Calculated properties

S substituting for Ti at the coincidence interface of C54 TiSi2(001) with Ta-terminated WC-type TaN(0001), a single solute atom per 1.38 nm², 7:19 in-plane cell ratio, misoriented by 4.2°, TaN strained -1.2%/-1.8%, shortest axis taken as a and longest as c
functional: DFT (r2SCAN)
remark: not checked against measurements; an idealized interface, with no sites tried inside the TaN; the host has moments that may be an artifact; the conductor would break within itself first
energy change on moving a substitutional solute atom from bulk TiSi2 to the TaN fracture surface: -6.96 eV